DFT results

tetragonal Zr2Nb2CN in P4mm, tetragonal, fixed Nb2W2CN cell by DFT-PBEsol => calculated band gap 0.00 eV